First-principles data

Task: estimate the MACE-MPA-0 (machine-learned potential) result for BaSrGe$_{2}$O$_{6}$ in Fm-3m.
Answer: lowest optical phonon frequency at Γ (imaginary shown as negative) 95.36 1/cm